Simulation summary

compound  system  theory  remark  lower principal misfit strain in the electrode fitted to the film (+ tensile, − compressive) [%]  principal strain ε_max of the electrode constrained to the film lattice (negative if compressive) [%]
(001)-oriented SrNbO3/P4mm-KNbO3/SrNbO3 heterostructure with SrO-terminated electrodes under short-circuit boundary conditions  17 cation planes thick, ending in NbO2, cubic perovskite SrNbO3 strained to fit the film, started as one domain  r2SCAN+rVV10  not checked against measurements  -1.4  -1.4
shorted Ru(0001)/t-HfO2(100) (P42/nmc)/Ru(0001) capacitor  8 cation planes thick, clamped to the polar phase's lattice, pseudocubic indices, fourfold axis in the plane along the polar phase's long axis, hcp Ru strained to fit the film, abrupt single-domain model  r2SCAN+rVV10  not checked against measurements  -6.4  2.2